| Formula | Space group | System | Theory | Remark | Result |
|---|---|---|---|---|---|
| reaction Si3H8* + F* → SiH3SiH2SiH2* + HF* on Ru/Si-terminated CsCl-type RuSi(110) | - | - | rev-vdW-DF2 | not checked against measurements; an adsorbate has partly split | reaction energy with each species adsorbed separately 1.01 eV |
| cubic NiP3 (nickel triphosphide) | Im-3, no. 204 | - | optB88-vdW//rev-vdW-DF2 | not checked against measurements | heat of formation (from solid Ni and black phosphorus) -0.29 eV per atom |
| gaseous Ru(NH2)2⁻ | - | quartet, anion of: diamidoruthenium | ωB97X-D3(BJ) | a structure keeps a stray imaginary mode | Ru partial atomic charge (Hirshfeld) -0.15 e; Hirshfeld charge per amido ligand -0.42 e; Hirshfeld ρ_s(Ru) 2.69; Hirshfeld spin population of each amido (NH₂) group 0.16 |
| clean TiN(100) | - | reaction Ru(EtCp)(dmpd) → Ru(dmpd)* + EtCp* (Ru(EtCp)(dmpd) = (2,4-dimethylpentadienyl)(ethylcyclopentadienyl)ruthenium) at a full inhibitor layer of butylphosphonic acid (bound by BuPO3H2 → PC4H10O3* + ½ H2; 5.6 per nm²), less one molecule per cell,, 1.78 nm² cell, gas at 10 Pa | transition-state theory on optB88-vdW//r2SCAN+rVV10 | not checked against measurements; a surface atom is drawn up, over an unknown barrier; from a constrained structure, not a true saddle; its electronic state is in doubt; the final products' energy is unknown; the top may be a constrained point on the way into the layer; with estimated vibrations | log10(r_net / s⁻¹) per site at 150 °C, competing reactions neglected -92.1; log10(r_net / s⁻¹) per site at 250 °C, competing reactions neglected -74.8; log10(r_net / s⁻¹) per site at 350 °C, competing reactions neglected -63.0 |
| bare RuAl(110) | - | surface Ru atom (bonded to 6 Al and 4 Ru, and to C of the adsorbate; 0.1 Å above the adsorbate-free surface's top heavy atom; one of 2 alike) beside intact adsorbed CH2, coverage 1.00 per nm² | r2SCAN ΔSCF on r2SCAN+rVV10 geometries | its lab check passed, but had no case like this | Ru 3d5/2 core-level shift with respect to the substrate line 0.30 eV; Ru 3d5/2 BE shift from the substrate line (initial-state part only) 0.34 eV; relaxation contribution to the Ru 3d5/2 chemical shift with respect to the substrate peak -0.04 eV |
| uncovered (0001) face of ruthenium | - | surface Ru atom (bonded to 9 Ru, and to O of the adsorbate; 0.1 Å above the adsorbate-free surface's top heavy atom) beside intact adsorbed N2O, coverage 0.99 per nm² | r2SCAN+rVV10 | at best metastable, as a reacted form is lower | length of the shortest ruthenium–ruthenium bond 2.63 Å; longest Ru-Ru bond distance 2.74 Å; interatomic distance of the Ru-O bond (substrate to adsorbate) 2.06 Å |
| otherwise H-covered GaN(0001) | - | reaction Ga(CH3)3(g) + NH2* → NH(Ga(CH3)2)* + CH4(g) (exchange with a surface group; the two bonds swap partners) at a surface Ga atom, H on three top atoms in four, a neighbouring Ga bears H, 1.05 nm² cell | r2SCAN+rVV10 | not checked against measurements; other bonds change too; the surface rearranged as it relaxed | activation energy relative to the initial point of the path 2.22 eV; transition-state energy relative to the separated reactants 0.21 eV; E_a,rev (from adsorbed products) 1.35 eV |
| amorphous InGaZnO4 of low density (5.24 g/cm³) | - | In atom (bonded to 6 O; to 5 O without the defect; 2.57 Å from the defect) at an O vacancy holding two H (charge +2; as one H on metal and a hydroxyl; the missing O was bonded to 2 Ga and 1 Zn; nearest metals Ga at 1.9 Å, Ga at 1.9 Å, Zn at 2.6 Å, In at 3.6 Å and Ga at 3.8 Å) | DFT (r2SCAN) | such values missed their lab check, which had only other elements; a learned potential made the glass; the sign means little, as η is near 1 | indium-115 quadrupolar coupling C_Q 299 MHz; EFG tensor asymmetry 0.98 |
| clean C54-TiSi2(001) with adsorbed MoO2Cl2 | - | coverage 0.64 per nm², reacted: split into MoO2Cl (on Si and Ti) and Cl (on Ti), 1 Mo-Cl bond opened | optB88-vdW | not checked against measurements; the thin slab distorts; the surface is metastable, as it has a lower form; other products may be lower | adsorption energy of the reacted state relative to the gas-phase molecule (negative if exothermic) -5.34 eV |
| gas-phase reaction V(NHtBu)4 → V(NHtBu)3 + NHtBu | - | - | PBE0-D3(BJ) | not checked against measurements | bond dissociation energy at 298 K (as an enthalpy) 294.5 kJ/mol; reaction entropy at 298 K and 1 bar 217 J/(mol K) |
| gaseous YCl3(CO) | - | - | PBE0-D3(BJ) | - | d(Y-Cl), centre to ligand 2.443 Å; d(Y-C), centre to ligand 2.606 Å; intrinsic atomic orbital charge on the central Y 1.15 e; central-atom Y charge from Bader charge analysis 2.13 e |
| PtO/Pt(111) adsorption system | - | - | RPBE//rev-vdW-DF2 | the same calculation in rev-vdW-DF2 missed its lab check | energy of adsorption (negative = exothermic) -3.22 eV; ΔE_f (vs. Pt(s), H2O(g), H2(g)) 2.13 eV |
| a-HfO2 (6.7 OH/nm²) | - | reaction O-H* + SiH4 → O-SiH3* + H2, 1.19 nm² cell, gas at 10 Pa | transition-state theory on optB88-vdW//r2SCAN+rVV10 | r2SCAN+rVV10 missed its lab check on sticking probabilities; one patch of a glass that a learned potential made | Arrhenius activation energy at 250 °C, relative to the adsorbed state 0.76 eV; decadic logarithm of the rate coefficient in s⁻¹ for reaction out of the adsorbed state at 250 °C 3.9; log10 of the reverse rate constant in s⁻¹ at 250 °C -0.3; log10 of the reaction probability per surface collision at 250 °C -7.3 |
| polar Pca2₁ phase of ZrO2 with 6.25 cat.% Gd and compensating vacancies on 1.56% of O sites | - | (001) film at 0% biaxial strain, one quasi-random Zr30Gd2O63 cell, uniform polarization reversal through the tetragonal structure | DFT (LDA) | the same calculation in r2SCAN+rVV10 missed its lab check; real films switch at far lower fields | intrinsic coercive field for forward switching, from the steepest slope of the energy path 7.0 MV/cm; ideal coercive field from the steepest point of the switching energy profile, backward 5.3 MV/cm |
| amorphous indium gallium zinc oxide with an atomic ratio of In:Ga:Zn = 2:2:1 | - | O atom (bonded to 2 Ga and 1 Zn; 2.95 Å from the defect) at interstitial H (charge +1; as a hydroxyl; nearest metals Ga at 2.3 Å, Ga at 2.3 Å, Zn at 2.4 Å, Zn at 2.5 Å and In at 2.6 Å) | DFT (r2SCAN) | not checked against measurements; a learned potential made the glass; includes a lasting rearrangement of the glass; without the cell's charged background, about 0.2 eV higher per unit of positive charge; with the core hole its sign may differ | O 1s binding energy shift without final-state effects, relative to the O average in the defect-free film 0.39 eV; initial-state chemical shift of the O 1s XPS binding energy from the same atom's defect-free value 0.00 eV |
| sinoite (disilicon dinitride oxide) | - | boron-on-nitrogen substitution (B_N) | G0W0@r2SCAN + r2SCAN relaxation energies | an unsure finite-size correction; a charge may not be stable; the host's gap may be too narrow; not converged with the cell's size; not checked against measurements | trap level E_t − E_v (3+/2+) 0.84 eV |